First-principles data

bare (100) face of TiN, reaction Mo(cht)(CO)3 → Mo(cht)(CO)2* + CO* (Mo(cht)(CO)3 = tricarbonyl(cycloheptatriene)molybdenum) at a full inhibitor layer of 3-hexyne (bound by hexyne → C6H9* + ½ H2; 2.8 per nm²), lateral cell area: 1.78 nm² by optB88-vdW//r2SCAN+rVV10 (remark: not checked against measurements) -> reaction energy (from the separated reactants to the adsorbed products) 0.89 eV
bare (0001) face of ruthenium, reaction Ru(tmm)(CO)3 → C7H5O3Ru* + H* (by C-H scission; Ru(tmm)(CO)3 = tricarbonyl(trimethylenemethane)ruthenium) at a full inhibitor layer of butylsilane (bound by SiH3(nBu) → SiC4H10* + H2; 6.3 per nm²), A = 1.57 nm², P = 10 Pa by transition-state theory on rev-vdW-DF2//r2SCAN+rVV10 (remark: not checked against measurements; a surface atom is drawn up, over an unknown barrier; from a constrained structure, not a true saddle; the reference layer relaxed to a lower form; with estimated vibrations) -> log10 of the rate constant of the reaction from the adsorbed state in s⁻¹ (250 °C) -68.0